Computed values

- K2NiF4 (I4/mmm), +1.5% shear strain between [100] and [001]: DFT (PBE) ⟨dNN⟩ 2.212 Å, minimum distance from Ni to its nearest neighbors 2.024 Å, maximum distance from Ni to its first-shell neighbors 2.033 Å
- ordered W0.5Mo0.5Se2, free-standing 2D crystal, uniaxial ε = +0.75% along the shortest lattice translation: DFT (PBE) harmonic average of the effective mass of holes over crystal directions 0.535 m_e, elastic strain energy 0.597 meV/atom, uniaxial stress (tension positive) 0.808 N/m
- AgInSTe (Cc), P1 atomic arrangement with 67% mixed pairs: DFT (PBE) V/N 30 Å^3/atom
- Cs2TiCl6 (Fm-3m): PBE0 calculated minimum direct band gap 4.412 eV
- SiO2 (P6222): non-SCC DFTB (tight binding) ΔE relative to I-4m2 -6.33 meV/atom
- Cs2SbCl6 (I41/amd), (100)-plane biaxial strain: -4.5%, cell clamped out of plane: DFT (PBEsol) elastic strain energy 14.42 meV/atom, average in-plane normal stress (+ tensile, − compressive) -1.833 GPa
- lacunar spinel Mo4GaSe8, ε_biax = +2.4% in the (110) plane: DFT (PBEsol) highest spin magnetic moment among all atomic sites 0.149 μB, elastic strain energy 6.744 meV/atom, average in-plane normal stress (+ tensile, − compressive) 3.251 GPa
- ZrOs2 (P63/mmc), ε_biax = +2.4% in the (0001) plane: DFT (r2SCAN) electronic DOS in a window of about ±0.4 eV centered on the Fermi energy 0.905 states/eV per atom, average in-plane normal stress (+ tensile, − compressive) 9.205 GPa